Calculated properties

compound  case  method  remark  result
gas-phase reaction Al(CH3CH(CH3)O)(CH3)2 + HOSiH2OSiH2OH → Al(OSiH2OSiH2OH)(CH3)2 + CH3CH(CH3)OH  second reactant: a molecular model of a pair of neighbouring silanols; surface modeled: silica  ωB97M-V//ωB97X-D3(BJ)  not checked against measurements; the new group bends back onto the metal, which a surface may not allow  ΔHr(T = 298 K) -81.8 kJ mol⁻¹; free enthalpy of reaction ΔrG at 100 °C and 1 bar -67.9 kJ mol⁻¹; free enthalpy of reaction ΔrG at 200 °C and 1 bar -65.5 kJ mol⁻¹; free enthalpy of reaction ΔrG at 300 °C and 1 bar -63.3 kJ mol⁻¹; free enthalpy of reaction ΔrG at 400 °C and 1 bar -61.4 kJ mol⁻¹
exchange reaction RhCl3(g) + BH3(g) → RhHCl2(g) + BH2Cl(g)  -  PBE0-D3(BJ)//ωB97X-D3(BJ)  not checked against measurements; a ground state's spin is unsure  ΔHr(T = 298 K) -128.1 kJ mol⁻¹
the gas-phase ligand exchange NiCp2 + AlH3 → NiHCp + AlH2Cp  -  ωB97M-V//ωB97X-D3(BJ)  not checked against measurements  ΔHr(T = 298 K) 83.6 kJ mol⁻¹; free enthalpy of reaction ΔrG at 100 °C and 1 bar 61.9 kJ mol⁻¹; free enthalpy of reaction ΔrG at 200 °C and 1 bar 56.2 kJ mol⁻¹; free enthalpy of reaction ΔrG at 300 °C and 1 bar 50.4 kJ mol⁻¹; free enthalpy of reaction ΔrG at 400 °C and 1 bar 44.7 kJ mol⁻¹
gas-phase reaction BH2F → BF + H2  -  r²SCAN+rVV10//PBE0-D3(BJ)  not checked against measurements  ΔHr(T = 298 K) 222.6 kJ mol⁻¹
the gas-phase reaction SiH2(NEt2)2 + NH3 → SiH2(NH2)(NEt2) + HNEt2  -  ωB97M-V//PBE0-D3(BJ)  not checked against measurements  298 K reaction enthalpy 2.1 kJ mol⁻¹; Gibbs energy change on reaction at 298 K and 1 bar -8 kJ mol⁻¹; Gibbs energy change on reaction at 500 K and 1 bar -18 kJ mol⁻¹; Gibbs energy change on reaction at 700 K and 1 bar -27 kJ mol⁻¹
gas-phase reaction Al(EtCp)(CH3)2 → Al(cyclo[C(CH2CH2)CHCHCHCH])(CH3) + CH4  -  RPBE//PBE0-D3(BJ)  not checked against measurements  ΔHr(T = 298 K) 33.1 kJ mol⁻¹
gas-phase reaction RhH(PF3)4 → Rh(PF3)4 + H  -  r²SCAN-D4//PBE0-D3(BJ)  not checked against measurements  ΔHr(T = 298 K) 309.1 kJ mol⁻¹
gas-phase reaction Ru(tmm)(CO)3 → Ru(tmm)(CO)2 + CO  tmm: trimethylenemethane  CCSD(T)//PBE0-D3(BJ)  the same calculation in ωB97M-V missed its lab check  ΔHr(T = 298 K) 182.1 kJ mol⁻¹
exchange reaction SiCl4(g) + SiH(CH3)3(g) → SiHCl3(g) + SiCl(CH3)3(g)  -  PBE0-D3(BJ)//ωB97X-D3(BJ)  not checked against measurements  ΔHr(T = 298 K) -27.8 kJ mol⁻¹
gas-phase reaction AsH2(tBu) + H2O → AsH2(OH) + isobutane  -  ωB97M-V//PBE0-D3(BJ)  not checked against measurements  298 K reaction enthalpy 5.3 kJ mol⁻¹; Gibbs energy change on reaction at 298 K and 1 bar 2 kJ mol⁻¹; Gibbs energy change on reaction at 500 K and 1 bar 0.0 kJ mol⁻¹; Gibbs energy change on reaction at 700 K and 1 bar -1 kJ mol⁻¹
gas-phase reaction GeCl3(NMe2) → GeHCl3 + MeN=CH2  -  PBE0-D3(BJ)  not checked against measurements  298 K reaction enthalpy 126.5 kJ mol⁻¹; entropy change of the reaction at 298 K and 1 bar 164 J/(mol K)
the gas-phase reaction Zr(vinyl)4 → ZrH(vinyl)3 + C2H2  -  ωB97M-V//PBE0-D3(BJ)  not checked against measurements  298 K reaction enthalpy 170.7 kJ mol⁻¹; Gibbs energy change on reaction at 298 K and 1 bar 135 kJ mol⁻¹; Gibbs energy change on reaction at 500 K and 1 bar 109 kJ mol⁻¹; Gibbs energy change on reaction at 700 K and 1 bar 83 kJ mol⁻¹
gas-phase reaction SiH3OC(CF3)(CHC(CF3)(O)) → SiH3OC(CF3)(CHCO) + CF3  -  optB88-vdW//PBE0-D3(BJ)  not checked against measurements  ΔHr(T = 298 K) 316.0 kJ mol⁻¹
gas-phase reaction Al(N(CH3)2)I2 → AlI2 + N(CH3)2  -  r²SCAN-D4//PBE0-D3(BJ)  not checked against measurements  ΔHr(T = 298 K) 342.3 kJ mol⁻¹
the gas-phase reaction MoO2Br → MoO2 + Br  -  ωB97M-V//PBE0-D3(BJ)  not checked against measurements  ΔHr(T = 298 K) 370.0 kJ mol⁻¹
gas-phase reaction MoBr4 → MoBr3 + Br  -  rev-vdW-DF2//PBE0-D3(BJ)  not checked against measurements  ΔHr(T = 298 K) 308.9 kJ mol⁻¹
gas-phase conversion of CuI to Cu(CH3O) via protonolysis by CH3OH with release of HI  -  ωB97M-V//ωB97X-D3(BJ)  this method missed its lab check on transition metals' reaction enthalpies  ΔHr(T = 298 K) 172.2 kJ mol⁻¹; free enthalpy of reaction ΔrG at 100 °C and 1 bar 172.3 kJ mol⁻¹; free enthalpy of reaction ΔrG at 200 °C and 1 bar 172.3 kJ mol⁻¹; free enthalpy of reaction ΔrG at 300 °C and 1 bar 172.3 kJ mol⁻¹; free enthalpy of reaction ΔrG at 400 °C and 1 bar 172.1 kJ mol⁻¹
gas-phase abstraction Pt(MeCp)(CH3)3 + OH → Pt(cyclo[C(CH2)CHCHCHCH])(CH3)3 + H2O  -  ωB97M-V//ωB97X-D3(BJ)  this method missed its lab check on transition metals' reaction enthalpies  ΔHr(T = 298 K) -102.6 kJ mol⁻¹; free enthalpy of reaction ΔrG at 100 °C and 1 bar -103.5 kJ mol⁻¹; free enthalpy of reaction ΔrG at 200 °C and 1 bar -104.4 kJ mol⁻¹; free enthalpy of reaction ΔrG at 300 °C and 1 bar -105.4 kJ mol⁻¹; free enthalpy of reaction ΔrG at 400 °C and 1 bar -106.5 kJ mol⁻¹
gas-phase reaction Mo(C6H6)2 → Mo(C6H6) + C6H6  -  ωB97M(2)//PBE0-D3(BJ)  not checked against measurements  ΔHr(T = 298 K) 374.5 kJ mol⁻¹
gas-phase reaction MoO2Br2 + Si(O)(OSiH3)2 → MoO2(OSiBr(OSiH3)2)Br  second reactant: a molecular model of a silanone, which is an Si=O; surface modeled: silica  ωB97M-V//ωB97X-D3(BJ)  not checked against measurements  ΔHr(T = 298 K) -271.7 kJ mol⁻¹; free enthalpy of reaction ΔrG at 100 °C and 1 bar -203.8 kJ mol⁻¹; free enthalpy of reaction ΔrG at 200 °C and 1 bar -184.7 kJ mol⁻¹; free enthalpy of reaction ΔrG at 300 °C and 1 bar -165.6 kJ mol⁻¹; free enthalpy of reaction ΔrG at 400 °C and 1 bar -146.7 kJ mol⁻¹
the gas-phase reaction HI → H + I  -  r²SCAN+rVV10//PBE0-D3(BJ)  not checked against measurements  ΔHr(T = 298 K) 289.0 kJ mol⁻¹
the gas-phase ligand exchange WF6 + SiH3N(CH3)2 → W(N(CH3)2)F5 + SiH3F  -  ωB97M-V//ωB97X-D3(BJ)  not checked against measurements  ΔHr(T = 298 K) -58.2 kJ mol⁻¹; free enthalpy of reaction ΔrG at 100 °C and 1 bar -60.3 kJ mol⁻¹; free enthalpy of reaction ΔrG at 200 °C and 1 bar -60.1 kJ mol⁻¹; free enthalpy of reaction ΔrG at 300 °C and 1 bar -59.7 kJ mol⁻¹; free enthalpy of reaction ΔrG at 400 °C and 1 bar -59.3 kJ mol⁻¹
gas-phase reaction Ni(EtCp)2 → Ni(EtCp) + EtCp  -  ωB97M-V//PBE0-D3(BJ)  not checked against measurements  ΔHr(T = 298 K) 336.5 kJ mol⁻¹
the gas-phase reaction P(NEtMe)3 → P(NHMe)(NEtMe)2 + C2H4  -  r²SCAN-D4//PBE0-D3(BJ)  not checked against measurements  298 K reaction enthalpy 80.2 kJ mol⁻¹